formula, space group, case, functional, remark, result, experiment
GePdNi2Si2, "P4mm, no. 99", in the unit cell of PtPdNi2Si2, rMS-RPBEl, -, density of states within about 0.2 eV of the Fermi energy 0.423 states/eV per atom, -
Al4PAs2Sb, "P-42m, no. 111", +2.4% [110] uniaxial strain, mBJ, -, calculated energy band gap 1.2 eV, -
Mg5ZnS2Se2Te2, P1, -, LDA, -, formation energy -1.1 eV atom⁻¹, -
niobium monotelluride (NbTe), "P6_3/mmc, no. 194", -, HSE06, -, calculated energy band gap 0.0 eV, -
Mg6AgGa, I4/mmm, -, PBEsol, -, lowest zone-center optical phonon frequency (negative if imaginary) 70.39 1/cm; phonon-induced electrical resistivity parallel to the basal plane at room temperature 8.568 μΩ cm; phonon-limited electrical resistivity ρc at room temperature 7.710 μΩ cm; electron-phonon interaction constant lambda 0.390; 300 K electron mean free path 12.90 nm, -
IrSi2, "Cmce, no. 64", -, r2SCAN, -, density 9.356 g/cm3; nearest-neighbor distance averaged over all atoms 2.413 Å; cell length a 11.14 Å; b 5.630 Å; c-axis lattice parameter 5.624 Å; mean distance between the iridium site and the 9 closest atoms 2.519 Å, -
ilmenite cadmium metastannate, "R-3, no. 148", -, LMBJ, -, calculated energy band gap 3.4 eV, band gap = 3.07 eV (ilmenite)
CsBrF2, "C2/m, no. 12", -, r2SCAN, -, highest zone-center phonon frequency of the computed cell 452.9 1/cm, -
Cd3Sn3Se2Te4, "C2/m, no. 12", -, PET-MAD-S 1.6 (machine-learned potential), -, atomic volume 29 Å³ per atom, -
Mg4Au4GaSn3, P-43m, -, rev-vdW-DF2, doubtful: it includes the strain energy of another functional's geometry, formation energy -0.4 eV atom⁻¹, -
CuAuCdGeS3Te, P1, -, r2SCAN, -, density 5.993 g/cm3; nearest-neighbor distance averaged over all atoms 2.357 Å; cell length a 5.816 Å; b 5.827 Å; c-axis lattice parameter 6.743 Å; average distance between Cu and its 4 nearest neighbours 2.375 Å, -
Cu5SnSb, P4/mmm, -, HSE06, doubtful: it relaxed to a cell whose proportions differ from the given one's by over 8%; without LO-TO splitting, ω_max(Γ) 188 1/cm, -
Zr2S3Se, P-3m1, -, B3LYP, -, calculated energy band gap 1.7 eV, -
Ba2Zn2AsSbF2, "P4mm, no. 99", -1% [100] uniaxial strain, r2SCAN, -, ΔE vs. the undeformed cell 0.629 meV per atom; applied uniaxial stress (σ > 0 for tension) -0.893 GPa, -
Ga7As6Sb, "R3m, no. 160", -, LDA, doubtful: it includes the strain energy of another functional's geometry, formation energy -0.3 eV atom⁻¹, -
MgZr3Ti2, "P4/mmm, no. 123", -, HSE06, -, density of states within about 0.2 eV of the Fermi energy 0.722 states/eV per atom; Hill shear modulus 48.94 GPa; Hill Young's modulus EH 123.0 GPa; elastic stiffness c11 165.2 GPa; elastic stiffness c12 36.99 GPa; elastic stiffness c13 52.62 GPa, -